Calculated properties

Task: estimate the a learned potential result for Fe₇Ni₂ (P-3m1, no. 164).
Answer: lowest two-atom swap energy from a machine-learned potential (MLIP-relaxed cells, no DFT relaxation) -0.23 eV and machine-learned potential energy difference, lowest competing ordering minus the given structure, in cells relaxed by that potential and not by DFT (smallest cells, or any size if clearly below that structure) -17 meV atom⁻¹

Task: estimate the a learned potential result for FeNiAl₅ (Cmcm, no. 63) (pair: Fe Ni).
Answer: lowest two-atom swap energy from a machine-learned potential (MLIP-relaxed cells, no DFT relaxation) -0.02 eV and machine-learned potential energy difference, lowest competing ordering minus the given structure, in cells relaxed by that potential and not by DFT (smallest cells, or any size if clearly below that structure) 0.0 meV atom⁻¹

Q: What does a learned potential give for Na2MgIn (F-43m) (pair: In Mg)?
A: The lowest two-atom swap energy from a machine-learned potential (MLIP-relaxed cells, no DFT relaxation) is 0.30 eV and the machine-learned potential energy difference, lowest competing ordering minus the given structure, in cells relaxed by that potential and not by DFT (smallest cells, or any size if clearly below that structure) is 15 meV atom⁻¹.